Computed values

Ca₂N₂I (space group C2/c, no. 15) by DFT-r2SCAN -> cell volume per atom 20 Å³ per atom